GGA-PBEsol run on (110)-oriented anatase-type iridium dioxide surface, t_film = 8.2 Å finished: surface energy γ = 1.68 J/m2
rSCAN run on rock-salt PbSe (space group Fm-3m), (110) surface, 8.8 Å film (remark: doubtful: it includes the strain energy of another functional's geometry) finished: surface energy γ = 0.31 J/m2
GGA-PBEsol run on (10-10)-oriented C14 Be2V surface (space group P6_3/mmc), t_film = 3.8 Å finished: surface energy γ = 3.00 J/m2
GGA-PBEsol run on (10-10)-oriented Cu2GaAlO4 surface (space group P-3m1), t_film = 7.6 Å finished: surface energy γ = 0.91 J/m2
GGA-PBEsol run on (110)-oriented TiWRuCu surface (space group P4mm), t_film = 8.8 Å finished: surface energy γ = 2.22 J/m2
GGA-PBE run on (10-10)-oriented wurtzite cadmium telluride surface, t_film = 12.1 Å finished: surface energy γ = 0.18 J/m2
GGA-PBE run on (110)-oriented TaWMo surface (space group I4mm), t_film = 11.2 Å (remark: doubtful: it includes the strain energy of another functional's geometry) finished: surface energy γ = 2.93 J/m2
PBE+D3(BJ) run on (11-20)-oriented wurtzite magnesium telluride surface, t_film = 20.5 Å (remark: doubtful: it includes the strain energy of another functional's geometry) finished: surface energy γ = 0.44 J/m2